Within HSE06 at r2SCAN's lattice, a defect pair of B-site C and N-site O in BN [#216] (C3v-symmetric defect, net charge 0) is found to have an average C–N bond length (3 bonds of the defect C, 96-site supercell, single k-point) of 1.464 Å and an average O–B bond length (3 bonds of the defect O, 96-site supercell, single k-point) of 1.519 Å.